Calculated properties

formula	space group	system	theory	remark	result
AlB4N5	I-4, No. 82	(001) plane strained biaxially by +4.5%, remaining dimensions unchanged	rSCAN	-	energy relative to the unstrained cell 62.25 meV/atom; mean in-plane stress, positive in tension 30.68 GPa
Sc3Pd2Ni	P4/mmm, No. 123	-	DFT (r2SCAN)	-	resistivity times mean free path, ρλ (along c) 9.003 10⁻¹⁶ Ω m²
Mg4AuCu3	P4/mmm	-	MS0	doubtful: it includes the strain energy of another functional's geometry	formation energy -0.27 eV per atom
SnSi2	I41/amd, No. 141	under biaxial strain of -0.75% in the (001) plane	hybrid DFT (HSE06)	-	calculated smallest direct gap 0.660 eV